| compound | space group | theory | result |
|---|---|---|---|
| ZrInSe3 | P-3m1, #164 | HSE06 | computed band gap 1.0 eV |
| MgCdS2 | F-43m | HSE06 | computed smallest valence-to-conduction band separation at the same k-point 3.04 eV |
| Na2Ga2O7B2 | P-31c, #163 | r2SCAN | ΔHf -2.3 eV atom⁻¹ |
| CuHBr2F | Pnma, #62 | PBEsol | net magnetization 0.0 μ_B/atom |